Simulation summary

[WC] ordered LaAs0.5Sb0.5 (P6_3/mmc, no. 194), (11-20)-oriented surface, 4.4 Å thick film: conduction band minimum below the vacuum level = 2.9 eV
[LDA] Ni15AgB8 (Imm2, no. 44): electronic density of states near the Fermi level (within about 0.4 eV) = 0.621 states/eV per atom
[r2SCAN] Au4Si (C2221), (100) surface, 11.7 Å film: workfunction = 4.9 eV
[r2SCAN] ordered Mg0.25Zn0.75O (P2_1/m, no. 11), (010)-oriented surface, 4.5 Å thick film: average nearest-neighbor distance ⟨dNN⟩ = 2.025 Å, film thickness (nucleus to nucleus) = 2.925 Å, separation of the closest pair of atoms = 1.990 Å
[HSE06] SrIn6Ga2 (P4/mmm, no. 123), Pb replacing Ga, site fraction 1/8: ΔE_sub = 0.4 eV
[r2SCAN] Y6CuSe3S2 (C2/m, no. 12), (010)-oriented surface, 5.9 Å thick film: surface energy σ = 1.1 J m⁻²
[LDA] GaSb (R-3m, no. 166), neutral Sb vacancy, supercell of 28 atoms, under gallium-rich conditions (remark: doubtful: it includes the strain energy of another functional's geometry): E_f = 2.4 eV
[r2SCAN] ordered Pd2In0.5Ga2.5 (Cm, no. 8): ΔHf = -0.5 eV/atom
[AM05] SrCaRuCuZn6 (Cm, no. 8): electronic density of states near the Fermi level (within about 0.4 eV) = 0.453 states/eV per atom
[r²SCAN+D3(BJ)] GaAl2PAs2 (Immm, no. 71), (001)-oriented surface, 17.0 Å thick film (remark: doubtful: it includes the strain energy of another functional's geometry): surface energy σ = 0.9 J m⁻²
[mBEEF] CrIr5 (Cmmm), (010) surface, 22.7 Å film (remark: doubtful: it includes the strain energy of another functional's geometry): surface energy σ = 3.0 J m⁻²
[PET-OMAD-S (machine-learned potential)] In2GaSb3 (P3m1), neutral In-on-Sb antisite (site 4 of 6), 36-atom cell, from the pure elements: E_f = 1.4 eV